Simulation summary

[r²SCAN] HfNbSi2CGe3 (Cm): softest optical mode frequency at q = 0 (negative if unstable) = 59.70 cm^-1
[GGA-PBEsol] trigonal Rb2AgRhH6 (P-3m1): hole eff. mass (directional harmonic avg.) = 1.268 mₑ, Hill-averaged shear modulus GH = 10.63 GPa, VRH Young's modulus = 27.51 GPa, C11 = 33.21 GPa, C12 = 11.89 GPa
[GGA-PBEsol] IrBiTe (Pca21): Hill-averaged shear modulus GH = 71.03 GPa, VRH Young's modulus = 179.2 GPa, Poisson's ratio (Hill) = 0.262, longitudinal sound velocity vl (polycrystalline) = 4.168 km s⁻¹, speed of sound (shear waves, polycrystal) = 2.368 km s⁻¹
[r2SCAN+D3(BJ)] monoclinic PdTeIBr (P21/m) (remark: doubtful: the cell and its end members may not have kept one structure): enthalpy of mixing ΔH_mix from the P21/m end members PdTeI2 and PdTeBr2 = 2.099 meV atom⁻¹
[PBEsol+SOC] rhombohedral CoMnO3 (R3): net spin moment = 0.40 μB per atom [observed: CoMnO3 (ilmenite, R-3): saturation moment per atom 0.14 μB (approximate, per formula unit)]
[HSE] rhombohedral ordered SnS0.4Se0.6 (R-3m): formation energy from the elements = -0.37 eV per atom
[PET-OMAD-S (machine-learned potential)] hexagonal Zr3Cd3Cu2 (P-62m) (remark: doubtful: it relaxed to a cell whose proportions differ from the given one's by over 8%): mean atomic volume = 18.6 Å³ per atom
[LAK] tetragonal InGa2Al3P6 (P-4m2): formation energy from the elements = -0.64 eV per atom